{"compound": "AlGa3Zn", "space_group": "P-1, triclinic", "method": "DFT-r2SCAN", "shear modulus G [GPa]": 20.6, "Young modulus [GPa]": 55.9, "Poisson ratio": 0.36, "crystallographic density D_x [g/cm^3]": 5.83, "modulus of hydrostatic compression [GPa]": 61.8, "elastic anisotropy index Aᵁ": 1.4}
{"compound": "C20H16N2O2", "space_group": "P-1, triclinic", "method": "r2SCAN+rVV10", "shear modulus G [GPa]": 7.2, "Young modulus [GPa]": 18.6, "Poisson ratio": 0.30, "crystallographic density D_x [g/cm^3]": 1.42, "modulus of hydrostatic compression [GPa]": 13.0, "elastic anisotropy index Aᵁ": 11}
{"compound": "CaBaN", "space_group": "R3m, rhombohedral", "method": "r2SCAN+rVV10", "shear modulus G [GPa]": 10.8, "Young modulus [GPa]": 28.9, "Poisson ratio": 0.33, "crystallographic density D_x [g/cm^3]": 3.71, "modulus of hydrostatic compression [GPa]": 27.7, "elastic anisotropy index Aᵁ": 12}
{"compound": "BaAu3Si2", "space_group": "C2/m", "method": "DFT-r2SCAN", "shear modulus G [GPa]": 28.4, "Young modulus [GPa]": 76.0, "Poisson ratio": 0.34, "crystallographic density D_x [g/cm^3]": 9.65, "modulus of hydrostatic compression [GPa]": 71.7, "elastic anisotropy index Aᵁ": 4.3}
{"compound": "CaSeO3", "space_group": "P2_1, monoclinic", "method": "DFT-r2SCAN", "shear modulus G [GPa]": 15.1, "Young modulus [GPa]": 37.1, "Poisson ratio": 0.23, "crystallographic density D_x [g/cm^3]": 3.31, "modulus of hydrostatic compression [GPa]": 16.8, "elastic anisotropy index Aᵁ": 2.8}
{"compound": "TiIrCuAl", "space_group": "F-43m", "method": "DFT-r2SCAN", "shear modulus G [GPa]": 63.8, "Young modulus [GPa]": 173, "Poisson ratio": 0.35, "crystallographic density D_x [g/cm^3]": 9.86, "modulus of hydrostatic compression [GPa]": 196, "elastic anisotropy index Aᵁ": 2.4}
{"compound": "CuPd4Ti", "space_group": "C2/m, monoclinic", "method": "DFT-r2SCAN", "shear modulus G [GPa]": 54.9, "Young modulus [GPa]": 149, "Poisson ratio": 0.36, "crystallographic density D_x [g/cm^3]": 10.3, "modulus of hydrostatic compression [GPa]": 177, "elastic anisotropy index Aᵁ": 2.7}
{"compound": "AuMg5", "space_group": "Cmcm, orthorhombic", "method": "DFT-r2SCAN", "shear modulus G [GPa]": 21.5, "Young modulus [GPa]": 55.7, "Poisson ratio": 0.30, "crystallographic density D_x [g/cm^3]": 4.15, "modulus of hydrostatic compression [GPa]": 43.3, "elastic anisotropy index Aᵁ": 1.6}